At the r²SCAN+rVV10 level, one Kr atom in borophosphosilicate glass (BPSG) with 3 B and 2 P atoms per 14 Si atoms (Si28B6P4O75 cell) (at one cell's lowest site, centred 3.09 Å from the nearest atom of the undisturbed glass, closest contact Kr to O 3.23 Å) (remark: not checked against measurements; the glass is a bond-switching model) shows a solution energy (relative to the free gas, negative if bound) of -0.25 eV and a ZPE term in the dissolution energy of 0.01 eV.
At the PBEsol on rescaled r²SCAN geometries level, the H–vacancy complex in cubic niobium (Im-3m) (H next to 5 Nb, including the vacancy's formation, H taken from H2 gas) (remark: not checked against measurements) shows an energy of solution ΔE_sol (ZPE not included) of 2.01 eV and a solution energy with zero-point vibrational energy (ZPVE) evaluated at the r2SCAN level of 2.03 eV.
According to PBEsol on rescaled r²SCAN geometries, the Cl–vacancy complex in cubic platinum (Fm-3m) (Cl next to 9 Pt, including the vacancy's formation, Cl taken from HCl with release of H2) (remark: not checked against measurements; run without spin, though r2SCAN would give the crystal moments) has an energy of solution ΔE_sol (ZPE not included) of 3.52 eV and a solution energy with zero-point vibrational energy (ZPVE) evaluated at the r2SCAN level of 3.51 eV.
At the r2SCAN level, a sulfur interstitial defect (S_i) in cubic tungsten (Im-3m) (most stable site, S next to 6 W, S taken from H2S with release of H2) (remark: not checked against measurements) shows an energy of solution ΔE_sol (ZPE not included) of 6.31 eV and a dissolution energy including zero-point vibrational energy of 6.26 eV.
At the HSE06 on r²SCAN geometries level, Ba_i in a-SiCN:H ([H] = 39 at.%) (charge +1, Fermi level at mid-gap, mean over cells' lowest sites) (remark: not checked against measurements; the glass is a bond-switching model; charge or spin leaves the guest in some cells; the glass settled further in some cells) shows an E_sol vs. isolated Ba atom of -1.75 eV.
At the RPBE on rescaled r²SCAN geometries level, O at a vacancy trap on the Ta sublattice of cubic tantalum carbide (Fm-3m) (O next to 5 Ta, host C displaced off the lattice sites, including the vacancy's formation, O taken from H2O with release of H2, removed Ta referred to the pure element) (remark: not checked against measurements) shows an energy of solution ΔE_sol (ZPE not included) of 5.17 eV and a solution energy with zero-point vibrational energy (ZPVE) evaluated at the r2SCAN level of 4.94 eV.
According to r²SCAN+rVV10, one Ar atom in fluorinated silica glass (SiOF) at 7 at.% F (simulated as Si36F8O68) (at one cell's lowest site, centred 3.15 Å from the nearest atom of the undisturbed glass, closest contact Ar to F 3.17 Å) (remark: not checked against measurements; the glass is a bond-switching model) has a solution energy (relative to the free gas, negative if bound) of -0.29 eV and a ZPE term in the dissolution energy of 0.01 eV.
At the PBEsol on r²SCAN geometries level, Rh_i in a-SiCN:H ([H] = 39 at.%) (charge +2, Fermi level at mid-gap, mean over cells' lowest sites) (remark: not checked against measurements; the glass is a bond-switching model; the glass settled further in some cells) shows a formation energy with μ_Rh = E(bulk Rh) of 4.30 eV and an E_sol vs. isolated Rh atom of -2.37 eV.
According to PBEsol on r²SCAN geometries, interstitial Al in amorphous Si4O5N2 (charge 0, mean over cells' lowest sites) (remark: not checked against measurements; a learned potential made the glass; charge or spin leaves the guest in some cells) has a formation energy with μ_Al = E(bulk Al) of 0.44 eV and an E_sol vs. isolated Al atom of -3.37 eV.
According to r2SCAN, Ni on C's site in WC (P-6m2) (rich limits set by the pure elements or spontaneous vacancies, ignoring other compounds) (remark: not checked against measurements) has a dissolution energy of Ni from bulk Ni (W-rich) of 5.22 eV and a dissolution energy of Ni from bulk Ni (C-rich) of 5.68 eV.
At the rev-vdW-DF2 on r²SCAN+rVV10 geometries level, one He atom in amorphous SiO2 of low density (at one cell's lowest site, centred 3.04 Å from the nearest atom of the undisturbed glass, closest contact He to O 3.04 Å) (remark: not checked against measurements; the glass is a bond-switching model) shows a solution energy (relative to the free gas, negative if bound) of -0.05 eV.
According to PBEsol on r²SCAN geometries, interstitial Ru in NbN (P-6m2) (remark: not checked against measurements) has a heat of solution of Ru from bulk ruthenium of 10.48 eV.
According to r²SCAN+rVV10 on r²SCAN geometries, interstitial Li in amorphous ZrO2 (charge +1, Fermi level at mid-gap, mean over cells' lowest sites) (remark: not checked against measurements; a learned potential made the glass) has a formation energy with μ_Li = E(bulk Li) of -2.91 eV and an E_sol vs. isolated Li atom of -4.53 eV.
At the RPBE on r²SCAN geometries level, a substitutional tungsten impurity at the zirconium site (W_Zr) in cubic zirconium nitride (Fm-3m) (remark: not checked against measurements) shows a W impurity formation energy, referenced to bulk W and bulk Zr of 3.77 eV.
At the optB86b-vdW on r²SCAN geometries level, a substitutional silicon impurity at the aluminum site (Si_Al) in cubic ruthenium aluminide (Pm-3m) (rich limits set by the pure elements or spontaneous vacancies, ignoring other compounds) (remark: not checked against measurements) shows a dissolution energy of Si from bulk Si (Ru-rich) of -1.63 eV and a dissolution energy of Si from bulk Si (Al-rich) of -0.37 eV.
At the r2SCAN level, interstitial O in TiSi2 (Fddd) (most stable site, O next to 2 Si and 1 Ti, O taken from H2O with release of H2) (remark: not checked against measurements) shows an energy of solution ΔE_sol (ZPE not included) of 1.43 eV and a dissolution energy including zero-point vibrational energy of 1.21 eV.